First-principles data

When RhPt2Sn in P4/mmm is calculated with PBEsol, the density of states N(E) averaged over approximately EF ± 0.2 eV is 0.627 states/eV per atom and the ⟨vF⟩ is 3.068 10⁵ m/s.
We ran BEEF-vdW on Sc2TiN3 in Immm (on the lattice of Sc2ZrN3) and found that its density of states N(E) averaged over approximately EF ± 0.2 eV is 0.304 states/eV per atom.
We ran HSE12 on TaCuAg in P4/nmm, No. 129 and found that its density of states N(E) averaged over approximately EF ± 0.2 eV is 0.361 states/eV per atom.
When Cu3Co4Ge2 in P-3m1, No. 164 is calculated with PBEsol+SOC, the density of states N(E) averaged over approximately EF ± 0.2 eV is 0.811 states/eV per atom, the largest on-site spin moment is 0.781 μB and the largest orbital moment magnitude on any atom is 0.032 μB.
When hexagonal close-packed nickel is calculated with PBEsol, the density of states N(E) averaged over approximately EF ± 0.2 eV is 1.968 states/eV per atom, the ⟨vF⟩ is 2.028 10⁵ m/s, the spin polarization P close to the Fermi level is -83.32 % and the largest on-site spin moment is 0.700 μB. In experiments on Ni (fcc, Fm-3m), the ordered moment is 0.6 μB (for Ni, 0 K, neutron diffraction).
When VNi5 in Cmmm is calculated with r²SCAN, the density of states N(E) averaged over approximately EF ± 0.2 eV is 1.072 states/eV per atom.
When AlBNP in Pmm2 (+2.4% uniaxial strain along [001]) is calculated with OFR2, the density of states N(E) averaged over approximately EF ± 0.2 eV is 0.178 states/eV per atom, the ⟨vF⟩ is 7.814 10⁵ m/s, the strain energy Es is 3.491 meV atom⁻¹ and the uniaxial normal stress (compression negative) is 4.249 GPa.
We ran r²SCAN on MgCd2Sn in P4/mmm, No. 123 and found that its density of states N(E) averaged over approximately EF ± 0.2 eV is 0.351 states/eV per atom, its Drude ħω_p (rms average over x, y and z) is 8.747 eV, its free-carrier plasma energy in the ab plane is 8.435 eV, its bare c-axis plasma frequency ωp,c is 9.339 eV, its product of resistivity and electron mean free path, averaged over directions is 9.120 10⁻¹⁶ Ω m² and its resistivity–mean free path product in the basal plane is 9.787 10⁻¹⁶ Ω m².